DFT results

According to DFT-r2SCAN, monoclinic Hf₃Zr₂Al₂Si₂ [P2₁/c] has a cohesive energy of 5.84 eV/atom and a states at Fermi level of 0.668 per eV per atom.